DFT results

* Co2ZrSi2 (space group I4/mmm), -3% uniaxial strain along [100]: LDA volume 12.7 Å³/atom
* cubic Cu$_4$IrTi (space group F$\bar{4}$3m, #216), +2.4% biaxial strain in the (001) plane, other dimensions held: OFR2 density of states within about 0.2 eV of the Fermi level 0.826 states/eV per atom
* orthorhombic Ni$_2$Sc$_7$Te$_2$ (space group Imm2, #44), -1.5% uniaxial strain along [100]: r2SCAN longest distance from Ni to its first shell of neighbours 3.033 Å, mean transverse strain 0.444 %
* tetragonal Na$_2$SiMoN$_4$ (space group I$\bar{4}$, #82), +4.5% biaxial strain in the (001) plane: HSE06 strain normal to the (001) plane -4.489 %
* tetragonal Ni$_2$ScSi$_3$ (space group I4/mmm, #139): PBEsol density of states within about 0.4 eV of the Fermi level 0.475 states/eV per atom
* rhombohedral Li$_4$BaSb$_2$ (space group R$\bar{3}$m, #166): PET-OMat-S (machine-learned potential) formation energy -0.78 eV/atom
* orthorhombic AuPtCa$_2$ (space group Amm2, #38), +2.4% uniaxial strain along [100]: CHGNet 0.3.0 (machine-learned potential) lowest optical phonon at the zone centre (negative if imaginary) 45.44 cm⁻¹
* Hf2FeCo6 (space group C2/m), +1% biaxial strain in the (010) plane: PBEsol lattice constant a 4.681 Å, lattice constant b 7.957 Å, lattice constant c 6.244 Å, density 11.39 g/cm³, mean distance to the nearest neighbour 2.422 Å, shortest distance from Fe to its first shell of neighbours 2.308 Å
* tetragonal Ag$_2$Co$_4$MoTi (space group P$\bar{4}$m2, #115): LDA density of states within about 0.2 eV of the Fermi level 0.570 states/eV per atom
* triclinic C$_{10}$H$_2$F$_4$O$_2$S (space group P$\bar{1}$, #2): GW (G0W0 from r2SCAN) calculated smallest direct gap 5.649 eV
* trigonal CdLi$_2$STe (space group P3m1, #156): LDA hole mass (harmonic mean over directions) 0.335 m_e
* NiGeO3 (space group R-3), R-3 order with 25% unlike pairs: HSE06 lattice constant a 4.919 Å, lattice constant c 13.73 Å, density 6.210 g/cm³, mean distance to the nearest neighbour 1.890 Å
* tetragonal ordered Cs$_{0.5}$Rb$_{0.5}$Br$_{0.5}$I$_{0.5}$ (space group P4/mmm, #123), -3% uniaxial strain along [100]: optB88-vdW volume 49.6 Å³/atom
* cubic InRhRuHf (space group P$\bar{4}$3m, #215), -1.5% biaxial strain in the (111) plane: r2SCAN lattice constant a 6.377 Å, density 12.74 g/cm³, mean distance to the nearest neighbour 2.733 Å, shortest distance from Ru to its first shell of neighbours 2.712 Å, longest distance from Ru to its first shell of neighbours 2.803 Å, strain normal to the (111) plane 1.150 %
* tetragonal Ga$_2$Te$_5$ (space group I4/m, #87), +3% uniaxial strain along [100]: MS-PBEl (remark: doubtful) electron effective mass 0.21 m_e
* monoclinic ordered Hg$_{0.5}$Zn$_{0.5}$Se (space group Cm, #8), Pm order with 50% unlike pairs: MS0 (remark: doubtful: it includes the strain energy of another functional's geometry) energy relative to the R3m order 0.496 meV/atom